Simulation summary

crystal, space group, system, theory, density of states within about 0.4 eV of the Fermi level [states/eV per atom]
Ba2Pd5B4, C2/m, "Cl substituting for B (9-fold site), 1 in 12", SOGGA, 0.289
trigonal Au2BiCu4Sn5, P3m1, "neutral vacant tin site (Va_Sn) (site 3 of 5), calculated in a cell of 36 atoms", DFT (r2SCAN), 0.358